DFT results

formula	symmetry	theory	remark	electron effective mass [m_0]	measured
Pb$_2$CdSSe$_2$	Imm2, no. 44	HSE12s	doubtful	0.18	-
YScIn$_2$N$_4$	P2$_1$/m, no. 11	r2SCAN meta-GGA	-	0.18	-
Cd2As2O7	P-1	r2SCAN meta-GGA	-	0.30	-
SrCuTaS4	P21/m	r2SCAN+D3(BJ)-ATM+SOC	-	1.42	-
Cs4Au2Cu2TeSe2S	P1	r2SCAN meta-GGA	-	0.38	-
HfRe$_2$S$_3$Se$_2$Te	Cm, no. 8	r2SCAN+rVV10	-	1.21	-
ordered Sn$_{0.25}$Ge$_{0.5}$Si$_{0.25}$Te$_{1.25}$S$_{0.75}$	P1, no. 1	GGA-PBEsol	-	0.67	-
Sr$_3$SnGe$_2$F$_{18}$	R32, no. 155	GGA-PBEsol	-	0.71	-
BrI	Cmcm, no. 63	r2SCAN+D3(BJ)	-	0.67	-
bismuth telluride (Bi$_2$Te$_3$)	Pnma, no. 62	r2SCAN+rVV10	doubtful	0.22	Bi2Te3 (tetradymite, R-3m): electron mass = 0.58 m_e (density-of-states)
ordered Mg$_2$Al$_{1.5}$Ga$_{0.5}$S$_5$	Cm, no. 8	r2SCAN+D3(BJ)	doubtful	0.38	-
CdPSe$_2$S	C2/m, no. 12	r2SCAN+D3(BJ)-ATM	-	0.25	-
ordered Cd$_{0.25}$Hg$_{0.25}$Zn$_{0.5}$Te$_{0.75}$Se$_{0.25}$	Pm, no. 6	r2SCAN meta-GGA	-	0.08	-
Li$_4$ZnN$_2$	R$\bar{3}$m, no. 166	mBEEF	-	0.65	-
Mg4ZnSe5	I-4m2	BLYP	-	0.18	-
Cs4Pb2Cl4IBr3	Amm2	r2SCAN meta-GGA	-	0.34	-